Relaxed structures from a DFT study of cleavage through a sheet of interstitial Cu in the (111) plane of Si (Fd-3m); 1.95 Cu per nm² or 1 per 4 primitive cells of the plane, neutral cell, cut between atomic planes 2.36 Å apart

They can include metastable forms, forms that only their symmetry keeps from distorting, and reference structures, such as a clean host or a free molecule. Many lattices were held, and may come from another functional. Learned potentials proposed many of the starting structures, and made any amorphous part.

A slab (1 Cu and 48 Si atoms, net moment 0.9 μB), relaxed in r2SCAN with the first 16 atoms held:
49
Lattice="7.6933 0 0 3.8467 6.6626 0 0 0 29" pbc="T T F"
Si 0 0 12.532
Si 3.847 0 12.532
Si 1.923 3.331 12.532
Si 5.77 3.331 12.532
Si 1.923 1.11 13.317
Si 5.77 1.11 13.317
Si 3.847 4.442 13.317
Si 7.693 4.442 13.317
Si 1.923 1.11 15.672
Si 5.77 1.11 15.672
Si 3.847 4.442 15.672
Si 7.693 4.442 15.672
Si 3.847 2.221 16.458
Si 7.693 2.221 16.458
Si 5.77 5.552 16.458
Si 9.617 5.552 16.458
Si 3.847 1.139 5.856
Si 7.693 1.139 5.851
Si 1.923 0.013 6.338
Si 5.771 0.013 6.338
Si 5.77 4.499 7.119
Si 9.617 4.499 7.119
Si 3.847 3.11 7.171
Si 7.693 3.11 7.169
Si 5.77 5.482 9.335
Si 9.617 5.482 9.335
Si 3.847 2.282 9.406
Si 7.693 2.282 9.403
Si 3.847 6.652 10.077
Si 7.693 6.651 10.078
Si 1.922 3.318 10.25
Si 5.771 3.318 10.25
Si 3.847 2.231 18.803
Si 7.693 2.182 18.818
Si 5.749 5.578 18.822
Si 9.638 5.578 18.822
Si 5.792 3.347 19.529
Si 9.595 3.347 19.529
Si 7.693 6.662 19.561
Si 3.847 6.652 19.743
Si 3.847 0.108 21.932
Si 1.937 3.265 21.89
Si 5.757 3.265 21.89
Si 7.693 4.479 22.142
Si 3.847 6.641 22.192
Si 3.847 4.323 22.732
Si 1.944 1.135 22.874
Si 5.75 1.135 22.874
Cu 3.847 2.071 23.887

A slab (1 Cu and 48 Si atoms), relaxed in r2SCAN with the first 16 atoms held:
49
Lattice="7.6933 0 0 3.8467 6.6626 0 0 0 29" pbc="T T F"
Si 3.843 0.002 12.532
Si 7.69 0.002 12.532
Si 5.766 3.333 12.532
Si 9.613 3.333 12.532
Si 1.92 1.113 13.317
Si 5.766 1.113 13.317
Si 3.843 4.444 13.317
Si 7.69 4.444 13.317
Si 1.92 1.113 15.673
Si 5.766 1.113 15.673
Si 3.843 4.444 15.673
Si 7.69 4.444 15.673
Si 3.843 2.223 16.458
Si 7.69 2.223 16.458
Si 5.766 5.554 16.458
Si 9.613 5.554 16.458
Si 3.842 1.168 5.842
Si 7.689 1.167 5.844
Si 1.919 0.052 6.341
Si 5.765 0.052 6.341
Si 5.766 4.53 7.123
Si 9.612 4.53 7.123
Si 3.842 3.134 7.167
Si 7.689 3.134 7.168
Si 5.766 5.485 9.343
Si 9.612 5.485 9.343
Si 3.842 2.292 9.399
Si 7.689 2.293 9.401
Si 7.689 6.661 10.077
Si 11.536 6.66 10.075
Si 1.919 3.322 10.252
Si 5.765 3.322 10.252
Si 5.734 5.582 18.738
Si 9.645 5.583 18.737
Si 7.689 2.241 18.919
Si 3.842 2.274 18.915
Si 7.689 6.528 19.563
Si 3.843 6.623 19.636
Si 5.778 3.432 19.667
Si 9.6 3.434 19.664
Cu 3.858 1.441 21.229
Si 3.846 5.704 21.839
Si 5.776 4.33 21.892
Si 9.61 4.328 21.891
Si 7.694 5.74 21.945
Si 1.973 2.122 22.686
Si 5.729 2.124 22.69
Si 7.697 1.044 23.07
Si 3.85 0.986 23.534
